Simulation summary

- InGaZnO₄ (amorphous, quench rate = 270 K/ps), O atom (neighbours Zn at 1.92 Å (which has 4 O), In at 2.08 Å (6 O), In at 2.09 Å (5 O)), defect-free, quenched sample 5, rearranged to a lower form, 1 eV broadening, energy scale calibrated to ZnO's measured peak: r2SCAN with a full core hole (remark: such values missed their lab check; a learned potential made the glass) O K-edge XANES onset energy at σ = 0.25 Mb 531.43 eV, O K-edge absorption centroid position in the 528–548 eV window 538.05 eV, energy of the 1st of 2 peaks in the oxygen K-edge X-ray absorption spectrum 534.2 eV, energy of the 2nd of 2 peaks in the O K-edge XANES 536.4 eV
- amorphous oxide with a metal composition of In:Ga:Zn = 3:2:1, O atom (neighbours Ga at 1.90 Å (which has 4 O), Ga at 1.93 Å (4 O), Ga at 2.21 Å (5 O), In at 2.22 Å (6 O)), defect-free, quenched sample 4, 1 eV broadening, energy scale calibrated to ZnO's measured peak: r2SCAN with a full core hole (remark: such values missed their lab check; a learned potential made the glass) O K-edge XANES onset energy at σ = 0.25 Mb 532.64 eV, O K-edge absorption centroid position in the 528–548 eV window 538.65 eV, energy of the 1st of 2 peaks in the oxygen K-edge X-ray absorption spectrum 534.6 eV, energy of the 2nd of 2 peaks in the O K-edge XANES 540.9 eV